{"compound": "an O vacancy near the interface of amorphous HfO2 on amorphous In3GaZn2O8", "system": "0.5 Å into the amorphous In3GaZn2O8 from interface 1, at a site bonded to 1 Ga + 1 Hf + 1 Zn", "method": "HSE06", "remark": "one site in one model; shallow levels aren't counted; a lower structure may be missing", "stable defect charge at E_F − E_V = 0, with E_V that of a-In3GaZn2O8 [e]": 2, "charge state of lowest formation energy at the conduction band minimum of amorphous In3GaZn2O8 [e]": 0.00}
{"compound": "O-vacancy defect with NH added, near the a-Al2O3/a-In3GaZn2O8 heterointerface", "system": "0.4 Å into the amorphous In3GaZn2O8 from interface 1", "method": "TASK", "remark": "one site in one model; shallow levels aren't counted; includes a wider rearrangement of the stack", "stable defect charge at E_F − E_V = 0, with E_V that of a-In3GaZn2O8 [e]": 3, "charge state of lowest formation energy at the conduction band minimum of amorphous In3GaZn2O8 [e]": 0.00}